{"compound": "Zr4PdGa", "space_group": "I422", "system": "(100) surface", "method": "r²SCAN", "surface energy σ [J/m²]": 1.9}
{"compound": "Ge2SeS", "space_group": "P21/m", "method": "r²SCAN+D4", "modulus of rigidity [GPa]": 21, "modulus of elasticity in tension [GPa]": 49}
{"compound": "Cu2In2Te3S", "space_group": "C2", "method": "derived from HSE06, and from the study of doping limits (r²SCAN+rVV10, against HSE06's band edges)", "width of the Fermi-level window between the doping limits [eV]": 1.07}
{"compound": "Ta5H3", "space_group": "P1, #1", "method": "r²SCAN", "volume per atom [Å³ per atom]": 12}
{"compound": "BiMnO(AsO4)", "space_group": "P-1, #2", "method": "r²SCAN", "volume per atom [Å³ per atom]": 14}
{"compound": "BaSr3Zr4O12", "space_group": "Pm", "method": "r²SCAN", "volumetric mass density [g/cm³]": 5.62, "signed distance to the hull of all other phases (positive above) [meV atom⁻¹]": 9, "energy of cohesion [eV atom⁻¹]": 6.80}
{"compound": "Sr3Nb4O12", "space_group": "Im-3", "system": "(310) surface", "method": "r²SCAN+rVV10", "surface energy σ [J/m²]": 1.5}
{"compound": "Ta6Mo5Fe", "space_group": "Immm, #71", "method": "r²SCAN", "remark": "the magnetic order is undecided", "largest local moment [Bohr magnetons]": 1.64, "saturation magnetization [T]": 0.00, "spin polarization ratio at the Fermi energy (absolute value) [%]": 0.00, "energetic preference for ferromagnetism over the lowest-lying alternative ordering [meV per magnetic atom]": -4}
{"compound": "Cu2GaBS4", "space_group": "I-4, #82", "system": "neutral S vacancy defect", "method": "r²SCAN", "vacancy-induced Δμ_tot [Bohr magnetons]": 0.00}
{"compound": "ordered In2Se0.5S2.5", "space_group": "Pmmn, #59", "method": "r²SCAN", "volumetric mass density [g/cm³]": 4.69, "signed distance to the hull of all other phases (positive above) [meV atom⁻¹]": 69, "energy of cohesion [eV atom⁻¹]": 3.37}
{"compound": "ZnBeTe2 (110) surface", "space_group": "I-42d, #122", "method": "r²SCAN", "ionization potential [eV]": 5.5}
{"compound": "LaTa2Sb(PO4)4(SO4)2", "space_group": "P1, #1", "method": "HSE", "ΔH_f [eV atom⁻¹]": -2.3}
{"compound": "Zn8AlSi7Sb16", "space_group": "I-4", "method": "HSEsol", "net magnetic moment μ [μ_B/atom]": 0.0}
{"compound": "TaAl", "space_group": "Cmmm", "method": "r²SCAN", "volume per atom [Å³ per atom]": 17}
{"compound": "Ca7NbSi2N9", "space_group": "P-1, #2", "method": "r²SCAN", "ΔH_f [eV atom⁻¹]": -1.3}
{"compound": "VNi6Al", "space_group": "P6_3/mmc, #194", "method": "r²SCAN", "volume per atom [Å³ per atom]": 11}